Computed values

hexagonal Zr5Sn3Si in P63/mcm, No. 193, Ga atom occupying a Si lattice site (GaSi), site fraction 1/4 by LDA (remark: doubtful: it includes the strain energy of another functional's geometry) → substitutional energy 0.48 eV
monoclinic Sr2PtZn(010) surface in P21/m, No. 11, d_slab = 6.6 Å by HSE06 → work function Φ 2.79 eV
monoclinic Na2LaYTe2S2 in P2/m, No. 10 by GGA-PBEsol (remark: doubtful) → hole conductivity effective mass (directional harmonic mean) 0.507 m₀
monoclinic Ba2OHI(100) surface in C2/m, No. 12, d_slab = 6.1 Å by HSE06 → film thickness measured between the outermost atomic centers 4.608 angstrom, minimum interatomic distance 2.445 angstrom
hexagonal Ta4AuSiC2(11-20) surface in P-6m2, No. 187, d_slab = 6.3 Å by r2SCAN+D3(BJ) → work function Φ 3.93 eV
monoclinic Ga3SiCP2N in Pm, No. 6 by r²SCAN → volume 15.0 A^3/atom
rhombohedral LaAg2Zn(11-20) surface in R-3m, No. 166, d_slab = 11.4 Å by r²SCAN → mean density of states in a window of roughly ±0.2 eV centred on E_F 0.783 states/eV per atom
tetragonal ZrIrIn5 in P4/mmm, No. 123, neutral In monovacancy (VIn) (12-fold site), 28-atom cell, chemical potentials of the pure elements by HSE06 (remark: doubtful: it includes the strain energy of another functional's geometry) → E_f 0.45 eV
FeCo3PtNi3 in R-3m by HSE12 → mean density of states in a window of roughly ±0.4 eV centred on E_F 0.250 states/eV per atom, spin polarisation in the vicinity of the Fermi level -40.01 %, highest spin moment of any atom 3.404 μ_B
rhombohedral Hf5Ti2C3N4 in R3m, No. 160, Zr atom occupying a Hf lattice site (ZrHf) (site 5 of 5), Zr doping level: 20% by r²SCAN → unit-cell edge length a 3.191 angstrom, length of lattice vector c 54.57 angstrom, average distance from the dopant site to its 6 nearest neighbors 2.319 angstrom, volume change per atom 0.667 %
rhombohedral Ba2BiTaO6, Pt atom occupying a Bi lattice site (PtBi), site fraction 1/4 by r²SCAN → unit-cell edge length a 6.018 angstrom, length of lattice vector c 14.62 angstrom, average distance from the dopant site to its 6 nearest neighbors 2.206 angstrom, volume change per atom -3.110 %
orthorhombic ordered Hg0.6Zn0.4Se0.2Te0.8(010) surface in Imm2, No. 44, d_slab = 6.6 Å by r²SCAN → calculated energy band gap 1.14 eV